Computed values

Formula & Space group & Case & Theory & Remark & Result & measured \\
\hline
monoclinic RbCoGe3O8 & C2 & - & PBE+U & - & net magnetic moment μ 0.0 Bohr magnetons per atom & - \\
cubic strontium stannate & Pm-3m & - & rigid-ion Morse (force field) & - & B0 155 GPa & - \\
trigonal TaNbC2 & P3m1 & in the TaNbN2 lattice & PBEsol & - & density of states within about 0.2 eV of the Fermi energy 0.652 states/eV per atom & - \\
SnSiO4 & P21 & +1.2% uniaxial strain along [100] & HSE06@PBE & - & computed Eg (direct) 4.436 eV & - \\
orthorhombic Y3Sc4AlN8 & Pmmm & - & LDA & doubtful: it includes the strain energy of another functional's geometry & formation energy per atom -2.0 eV per atom & - \\
tetragonal Ga5P4As & I-4 & - & GFN1-xTB (tight binding) & - & volume 23 Å³/atom & - \\
monoclinic SnPtSe4 & P2/m & (100) plane strained biaxially by +1% & r2SCAN+D3(BJ) & - & a 5.674 Å; unit-cell edge length b 3.819 Å; cell parameter along the c axis 6.583 Å; crystal density 7.332 g/cc; average nearest-neighbor distance 2.560 Å; minimum first-shell coordination distance d_min of Sn 2.687 Å & - \\
cubic Al2PAs & P2_13 & - & PBE & - & volume 20 Å³/atom & - \\
trigonal Cd5MgS5Se & P31m & - & r²SCAN & - & formation energy per atom -0.9 eV per atom & - \\
orthorhombic ScNbGe2 & Amm2 & - & PET-OMat-S (machine-learned potential) & - & B0 109 GPa & - \\
tetragonal CdHgCl4 & P-4m2 & - & HSE06@PBE & - & computed E_gap 3.2 eV & - \\
wurtzite boron phosphide & - & (0001) plane strained biaxially by -1% & PBE0 & - & computed E_gap 2.4 eV & unstrained BP (F-43m): band gap = 2.0 eV (298 K) \\
tetragonal CsKGe2Cl6 & P4/mmm & - & PET-OMat-S+D3(BJ) (machine-learned potential) & - & lowest zone-centre optic mode frequency (negative when imaginary) -108.7 cm⁻¹ & - \\
trigonal ScYAl2O6 & P-3m1 & - & PBE & - & lowest zone-centre optic mode frequency (negative when imaginary) 119.3 cm⁻¹; average high-frequency dielectric constant 3.968; long-wavelength refractive index n∞ averaged over polarisation directions 1.992; signed birefringence (nε − nω) -0.057 & - \\
monoclinic Pd3PtNi8 & C2/m & - & MACE-MPA-0 (machine-learned potential) & - & polycrystalline shear modulus in the Voigt-Reuss-Hill approximation 82.75 GPa; Young's modulus E in the Hill approximation 217.4 GPa & - \\
niobium & - & - & LDA & - & density of states within about 0.2 eV of the Fermi energy 1.458 states/eV per atom; Fermi velocity averaged over the Fermi surface 5.792 10⁵ m/s & - \\
rock-salt CsF & Fm-3m & - & PBE & - & computed Eg (direct) 5.587 eV & - \\
trigonal Bi3InGa2N6 & P3m1 & - & PBEsol & - & formation energy per atom 0.3 eV per atom & - \\
trigonal Cd3HgTe4 & P3m1 & (0001) plane strained biaxially by +1% & HSE06@PBE & - & computed E_gap 0.8 eV & Cd0.75Hg0.25Te (alloy, F-43m): optical gap = 1.03 eV (film, electrodeposited, annealed at 300 C, optical absorption) \\
orthorhombic WMoO6 & Pmm2 & - & PET-MAD-S 1.6 (machine-learned potential) & - & volume 14 Å³/atom & - \\
MnP-type NiSi & Pnma & +2.4% biaxial strain in the (001) plane, other dimensions held & PBEsol & - & average nearest-neighbor distance 2.292 Å; minimum first-shell coordination distance d_min of Ni 2.292 Å; longest Ni–neighbour distance in the first coordination sphere 2.709 Å & - \\
orthorhombic Pt4Pd2Si3 & Amm2 & - & PET-MAD-S 1.6 (machine-learned potential) & - & formation energy per atom -0.7 eV per atom & - \\
layered lithium cobalt oxide & - & - & PBEsol & - & crystal density 5.148 g/cc; average nearest-neighbor distance 1.951 Å; a 2.815 Å; cell parameter along the c axis 13.80 Å; average distance from the Co site to its 6 nearest neighbors 1.908 Å & density = 5010 kg/m³ (298 K), a = 2.817, c = 14.059 Å (powder) \\
monoclinic TiTaGeSi3 & C2 & - & PBE & - & density of states within about 0.2 eV of the Fermi energy 0.278 states/eV per atom & - \\
cubic Zr2CuSe4 & Fd-3m & (110) plane strained biaxially by -0.5% & PET-OMAD-S (machine-learned potential) & - & volume 22 Å³/atom & - \\
TaW3CN3 & P3m1 & - & PET-MAD-S 1.6 (machine-learned potential) & - & formation energy per atom -0.4 eV per atom & - \\
paraelectric SnPS3 & - & (001) plane strained biaxially by -0.75% & WC & doubtful: it includes the strain energy of another functional's geometry & E_strained − E_unstrained -1.541 meV atom⁻¹ & - \\
AgBiCl4 & - & nanosheet, in the NaBiCl4 lattice & PW91 & - & valence band maximum below the vacuum level 6.5 eV & - \\
trigonal NbMo2CN2 & P3m1 & applied [0001]–[11-20] shear of +4.5% & LDA & - & density of states within about 0.2 eV of the Fermi energy 0.318 states/eV per atom & - \\
antiperovskite Cr3GaN & - & +3% [111] uniaxial strain, lateral dimensions fixed & PBE & - & density of states within about 0.2 eV of the Fermi energy 1.095 states/eV per atom; E_strained − E_unstrained 10.04 meV atom⁻¹; uniaxial stress σ (positive in tension) 9.486 GPa & - \\
trigonal Sn3S5Se & P3m1 & (0001) plane strained biaxially by -0.75% & r2SCAN+D3(BJ) & - & me* 0.37 m_0 & - \\
tetragonal Nb2S5 & I4/mmm & - & PBE & - & density of states within about 0.2 eV of the Fermi energy 0.454 states/eV per atom & - \\